First-principles data

Task: estimate the r2SCAN meta-GGA result for Zr6CoSb2 (space group P-62m).
Answer: Fermi-level DOS including spin-orbit effects 0.66 per eV per atom

Q: What does r2SCAN meta-GGA give for hexagonal IrAl3 (space group P63/mmc)?
A: The ρ × λ (worst axis) is 34.5 ×10⁻¹⁶ Ω m².

Task: estimate the r2SCAN meta-GGA result for SrAu2In (space group P63/mmc).
Answer: bulk modulus 48 GPa

Task: estimate the r2SCAN meta-GGA result for tetragonal Mg2AgGe2 (space group P4/mbm).
Answer: stiffness matrix element C11 96.7 GPa, stiffness matrix element C12 73.1 GPa, stiffness matrix element C13 38.2 GPa, stiffness matrix element C33 114 GPa, stiffness matrix element C44 17.5 GPa and stiffness matrix element C66 36.3 GPa

Task: estimate the r²SCAN+U result for trigonal LiSrMoF6 (space group P312).
Answer: me* (DOS) 0.37 m_e, 300 K effective density of conduction-band states NC 5.7e+18 cm^-3, energy of the next same-spin conduction band above the lowest conduction band 0.62 eV, absolute energy difference between the majority- and minority-spin conduction band edges 0.19 eV, hole effective mass mh* 38 m_e and mh* (DOS) 21 m_e

Task: estimate the r2SCAN meta-GGA result for orthorhombic La3Ni4Si4 (space group Immm).
Answer: small-sphere absorption in water over the 400–700 nm range 19 μm²/μm³ and small-sphere absorption in water over the 700–1350 nm range 7.6 μm²/μm³

Q: What does r²SCAN+rVV10 give for orthorhombic Fr3PaS4 (space group Cmmm)?
A: The me* is 5.40 m_e.

Task: estimate the r²SCAN+rVV10 result for RhGeTe4 (space group C2/m).
Answer: avg. Bader vol. (Rh) 17.9 Å³, avg. Bader vol. (Ge) 17.8 Å³ and avg. Bader vol. (Te) 29.4 Å³

Task: estimate the r²SCAN shifted to the HSE06 gap result for KLiHfO3 (space group Cmcm).
Answer: refractive index along the a axis at 589 nm 1.88, nb(589 nm) 1.76 and refractive index along the c axis at 589 nm 1.83

Task: estimate the r²SCAN+rVV10 result for orthorhombic Ba2ScP2 (space group Ibam).
Answer: absorptive part of the interband relative permittivity at 0.5 eV 11, absorptive part of the interband relative permittivity at 0.75 eV 11, absorptive part of the interband relative permittivity at 1 eV 6.5, absorptive part of the interband relative permittivity at 1.25 eV 3.9, absorptive part of the interband relative permittivity at 1.5 eV 2.9 and absorptive part of the interband relative permittivity at 2 eV 2.5

Q: What does r2SCAN meta-GGA give for orthorhombic LiSr2AlSi2 (space group Ibam)?
A: The EFG tensor eigenvalue Vzz for Li is 0.06 ×10²¹ V/m², the η of the EFG at Li is 0.52, the magnitude of the Li quadrupole coupling constant is 0.055 MHz, the Li NQR frequency ν_NQR (highest line) is 0.029 MHz, the EFG tensor eigenvalue Vzz for Sr is 2.40 ×10²¹ V/m² and the η of the EFG at Sr is 0.98.

Task: estimate the r2SCAN meta-GGA result for orthorhombic MoPd2Ge3 (space group Pmc21).
Answer: mean imaginary part of the interband dielectric function from 800 to 2500 nm 22

Task: estimate the r²SCAN+rVV10 result for PbEuI4 (space group P2/m).
Answer: net magnetization 1.17 Bohr magnetons per atom

Task: estimate the r2SCAN meta-GGA result for monoclinic Mg(BF4)F (space group C2/c).
Answer: B 2p orbital occupancy per atom 0.8, barycentre of the filled part of the B 2p band referenced to the valence band edge Ev -5.46 eV, F 2p orbital occupancy per atom 5.6 and barycentre of the filled part of the F 2p band referenced to the valence band edge Ev -2.59 eV

Task: estimate the r2SCAN meta-GGA result for Ni2IrZn4 (space group I4/mmm).
Answer: spectral width of the indefinite-permittivity range 0.00 eV and mean imaginary part of the interband dielectric function from 800 to 2500 nm 24

Task: estimate the r²SCAN+rVV10 shifted to the HSE06 gap result for Cs2NpBr4Cl2 (space group C2/m).
Answer: 589 nm refractive index for polarization 36° off the c-axis 1.81, refractive index at 589 nm in a direction 35° from the a axis 1.85 and nb(589 nm) 1.86

Q: What does r2SCAN meta-GGA give for tetragonal ErCoGa5 (space group P4/mmm)?
A: The reflectivity for light of wavelength 450 nm is 62 %, the reflectivity for light of wavelength 550 nm is 53 %, the reflectivity for light of wavelength 633 nm is 51 % and the reflectivity for light of wavelength 650 nm is 52 %.

Q: What does r²SCAN shifted to the HSE06 gap give for orthorhombic SrB4S7 (space group Pmn21)?
A: The n∞ is 2.42, the electronic dielectric constant is 5.87, the RI at 589 nm is 2.51, the birefringence Δn at long wavelengths is 0.033, the refractive-index anisotropy at 589 nm is 0.039 and the Abbe's number is 22.

Task: estimate the r2SCAN meta-GGA result for tetragonal Cu2Au5Zn (space group I4/mmm).
Answer: ρ × λ (worst axis) 10.2 ×10⁻¹⁶ Ω m²

Q: What does r²SCAN+rVV10 give for monoclinic PbSCl (space group C2/m)?
A: The volume is 27.7 Å^3/atom.

Task: estimate the r2SCAN meta-GGA result for tetragonal Hf5Zn4Al (space group P4/mmm).
Answer: reflectivity for light of wavelength 450 nm 56 %, reflectivity for light of wavelength 550 nm 56 %, reflectivity for light of wavelength 633 nm 56 % and reflectivity for light of wavelength 650 nm 56 %

Task: estimate the r2SCAN meta-GGA result for CaAcAl3O7 (space group Cmm2).
Answer: volume 13.4 Å^3/atom

Task: estimate the r2SCAN meta-GGA result for monoclinic Ni3AsP (space group P21/c).
Answer: Ni–P nearest-neighbor distance 2.16 Å and Ni–As nearest-neighbor distance 2.36 Å

Q: What does r²SCAN shifted to the HSE06 gap give for orthorhombic Ca3GeS4 (space group Pmm2)?
A: The refractive index along the a axis at 589 nm is 3.15, the nb(589 nm) is 2.66 and the refractive index along the c axis at 589 nm is 2.64.

Task: estimate the r2SCAN meta-GGA result for triclinic Ni7Rh2Pd (space group P-1).
Answer: volume 11.8 Å^3/atom

Q: What does r2SCAN meta-GGA give for rhombohedral La6RhIr2Pd (space group R3)?
A: The small-sphere absorption in water over the 400–700 nm range is 15 μm²/μm³ and the small-sphere absorption in water over the 700–1350 nm range is 6.3 μm²/μm³.

Q: What does r2SCAN meta-GGA give for monoclinic Sr2Au2Zn (space group C2/m)?
A: The real part of the dielectric function at 633 nm is -8.2 and the dielectric loss factor ε″ at 633 nm wavelength is 11.

Q: What does r2SCAN meta-GGA give for tetragonal Mg4Au5Bi (space group P4/mmm)?
A: The Mg–Au nearest-neighbor distance is 2.78 Å and the Au–Bi nearest-neighbor distance is 3.26 Å.

Task: estimate the r2SCAN meta-GGA result for CoNi3Rh (space group C2/c).
Answer: saturation magnetization 1.03 T and spin polarization at the Fermi level -67 %

Q: What does r²SCAN+U give for orthorhombic NaUO2Br2 (space group Amm2)?
A: The avg. Bader vol. (Na) is 10.8 Å³, the avg. Bader vol. (U) is 17.0 Å³, the avg. Bader vol. (O) is 17.6 Å³ and the avg. Bader vol. (Br) is 42.4 Å³.

Q: What does r²SCAN+U give for K2Np2O7 (space group Imma)?
A: The calculated smallest valence-to-conduction band separation at the same k-point is 2.27 eV and the calculated Eg^SOC is 1.73 eV.

Q: What does r2SCAN meta-GGA give for ZrRuAu2 (space group P4/mmm)?
A: The volume is 16.9 Å^3/atom.